Simulation summary

At the one-shot HSE06 on r²SCAN+rVV10 orbitals and geometries level, a free-standing ZrO2 slab (parent phase: monoclinic P21/c, orientation: (-111), cation layers: 5) (with 4 NH in place of 4 O per face in a 44 Å² surface unit cell) (remark: not checked against measurements; sensitive to the arrangement of H; the k-mesh can miss a band edge) shows an electron affinity averaged over both surfaces of 0.70 eV.